First-principles data

| Formula | System | Functional | Remark | Initial-state O 1s binding-energy shift (relative to its element's mean in the defect-free film) [eV] | Initial-state O 1s binding-energy shift (relative to the same atom without the defect) [eV] |
|---|---|---|---|---|---|
| a-InGaZnO4 (low density, 4.75 g/cc) | O atom (bonded to 1 In and 2 Zn; 2.23 Å from the defect) at an O vacancy holding one H (charge -1; as H on metal; the missing O was bonded to 1 Ga and 3 Zn; nearest metals Ga at 1.7 Å, Zn at 1.8 Å, Zn at 2.1 Å, Ga at 3.7 Å and In at 3.7 Å) | r²SCAN | not checked against measurements; a learned potential made the glass; it may ionize in a larger cell; metals trap two of the electrons, and in HSE06 such forms are almost never as stable as charge +1; without the cell's charged background, about 0.2 eV higher per unit of positive charge; with the core hole its sign may differ | -0.02 | -0.03 |